{"compound": "α-cristobalite SiO2(101) with 4.9 single silanols per nm²", "system": "band of the rock of CH3 bonded to two Al (the lower in wavenumber of 2 such; one mode per cell) at the reacting site after the step O-SiMe3* + Al2Me6 → O-Al2Me5* + SiMe4 (earlier: SiMe3(NMe2) binds at O-H and loses NMe2 as HNMe2), 1.6 nm² cell", "method": "rev-vdW-DF2", "remark": "not checked against measurements; the product may have lower forms", "IR intensity per cell with the field normal to the surface [km/mol]": 8.6}
{"compound": "a-InGaZnO₄ with 6.9 surface OH sites per nm²", "system": "band of the bend of OH bonded to Ga and In (the lower in wavenumber of 2 such; one mode per cell) at the reacting site before the step O-H* + Si(OEt)4 → O-Si(OEt)3* + EtOH, cell area 1.2 nm²", "method": "rev-vdW-DF2", "remark": "not checked against measurements; one small patch, and a learned potential made the glass; less sure, as it couples to atoms that were held", "IR intensity per cell with the field normal to the surface [km/mol]": 7.0}
{"compound": "β-Si3N4(0001) with 6.0 NH2 and 6.0 NH per nm²", "system": "band of the wag of NH2 bonded to Hf and Si (mixed with the Si-N stretch of NH2 bonded to Hf and Si; the 4th highest in wavenumber of 4 such; one mode per cell) at the reacting site after the step N-H* + HfI4 → N-HfI3* + HI, 1.5 nm² cell", "method": "DFT-PBEsol", "remark": "not checked against measurements; the product may have lower forms; less sure, as it couples to atoms that were held", "IR intensity per cell with the field normal to the surface [km/mol]": 9.7}
{"compound": "pristine Si(001)(2×1)", "system": "band of the antisymmetric Ge-H stretch of GeH3 bonded to Si (2 modes per cell) at the reacting site after the step GeH4(g) → GeH3* + H* (at the two atoms of one dimer (bare Si and bare Si)), cell area 2.4 nm²", "method": "r2SCAN+rVV10", "remark": "not checked against measurements; the product may have lower forms", "IR intensity per cell with the field normal to the surface [km/mol]": 17}